With DFT (PBE), we obtain for LuNaO2 (I4_1/amd) (+2.25% biaxial strain in (001), no Poisson relaxation) (remark: without LO-TO splitting) a top zone-centre optical mode of 433 cm^-1.
With PET-MAD-S 1.6 (machine-learned potential), we obtain for ordered Mg0.5Cd0.5Se (P3m1) (with the lattice vectors of MgCdS2) (remark: without LO-TO splitting) a top zone-centre optical mode of 336 cm^-1.
With PET-OMat-S (machine-learned potential), we obtain for ordered Cd0.25Mg0.75O (Cm) (remark: without LO-TO splitting) a top zone-centre optical mode of 532 cm^-1.
Calculations on MnVBa3O8 (R3m) with SevenNet-0 (machine-learned potential) (remark: without LO-TO splitting) yield a top zone-centre optical mode of 802 cm^-1.